Computed values

## Cd2MgS3 (space group P-3m1, no. 164)
r2SCANh results
calculated VBM–CBM gap: 2.02 eV

## ZnCdMgO3 (space group P3m1, no. 156)
HSE06 results
calculated VBM–CBM gap: 1.86 eV